DFT results

HSE06 gives Al on Zr's site next to C on O's site in monoclinic ZrO2 in P21/c (charge +2, spin 1/2, on the O site with 3 Zr at a mean 2.09 Å, about C1 symmetry, nucleus: Zr with 6 O at 2.02 to 2.29 Å and 1 C at 2.63 Å, 2.63 Å from the atom with the most spin) a net f spin on the atom (in its PAW sphere) of 0.001 electrons.
HSE06 gives hafnium-site magnesium adjacent to oxygen-site carbon (Mg_Hf–C_O) in ordered Hf0.5Zr0.5O2 in Pc, no. 7 (polar orthorhombic phase, Hf and Zr in alternate (001) planes, charge -1, spin 1/2, on the O site with 2 Hf and 1 Zr at a mean 2.11 Å, about C1 symmetry, nucleus: Zr with 6 O at 2.06 to 2.44 Å and 1 C at 2.31 Å, 2.31 Å from the atom with the most spin) a net f spin on the atom (in its PAW sphere) of 0.001 electrons.